First-principles data

r2SCAN on HSE06 geometries run on GaInO₄Zn in P2/m, Mn dopant on a Ga site, Ga and Zn ordered in rows, charge +1, spin 3/2, about Cs symmetry, nucleus: In with 6 O at 2.13 to 2.26 Å, 3.62 Å from the atom with the most spin, mean of 2 alike (remark: the isotropic part lacks core polarization) finished: isotropic part of the ¹¹⁵In hyperfine interaction = 11.4 MHz, axial component of the ¹¹⁵In hyperfine tensor, (A∥ − a_iso)/2 = 1.02 MHz
DD-PBE0 on HSE06 geometries run on bixbyite In₂O₃, Co dopant on an In site, charge 0, spin 2, on the In site with 6 O at a mean 2.18 Å, about S6 symmetry, nucleus: In with 6 O at 2.17 to 2.19 Å, 5.07 Å from the atom with the most spin, mean of 6 alike (remark: the isotropic part lacks core polarization) finished: isotropic part of the ¹¹⁵In hyperfine interaction = -0.91 MHz, axial component of the ¹¹⁵In hyperfine tensor, (A∥ − a_iso)/2 = 0.11 MHz